Simulation summary

compound, symmetry, theory, mass enhancement by the Gutzwiller approximation, "electronic heat capacity coefficient γ by the Gutzwiller approximation, per formula unit [mJ/(mol K²)]", "root-mean-square local moment along one axis by the Gutzwiller approximation, on the most magnetic site [μB]"
FeYI, #164, PBEsol+Gutzwiller, 1.25, 7.6, 1.73
Fe₂Na₃N₄, #62, PBEsol+Gutzwiller, 1.13, 16.3, 1.69
Fe₂K₃O₈, #166, PBEsol+Gutzwiller, 1.10, 48.4, 1.76